Task: estimate the HSE06 on r2SCAN+rVV10 geometries result for antipolar orthorhombic (Pbca) Hf0.25Zr0.75O2 with Ti on 6.25% of the cation sites (stress-free, one quasi-random Zr23Hf7Ti2O64 cell) (remark: not checked against measurements).
Answer: calculated energy band gap (counting any defect levels) 4.7 eV

Task: estimate the HSE06 on r2SCAN+rVV10 geometries result for 6-layer MoS₂ stacked AbA BcB CaC BcB CaC AbA from bottom to top (sites lettered from the bottom, anions in capitals) (remark: not checked against measurements).
Answer: calculated energy band gap 1.4 eV